DFT results

Task: estimate the r2SCAN meta-GGA result for Br_{i} diffusion in iridium monosilicide (IrSi) (Pnma, no. 62) (at rest Br takes a site of Si and pushes that atom out, at the highest saddle for diffusion within the (001) plane, Br next to 3 Ir and 3 Si, host Si displaced off the lattice sites).
Answer: minimum Br-Ir distance 2.29 Å, minimum Br-Si distance 2.54 Å, distance from Br to the nearest occupied ideal Ir lattice site 1.68 Å, d(Br–nearest vacant Si site) 1.9 Å and jump length of Br 1.70 Å